{"formula": "Heusler Co2MnGa", "sg": "#225", "xc": "r2SCAN meta-GGA", "V/N [Å³ per atom]": 11.5}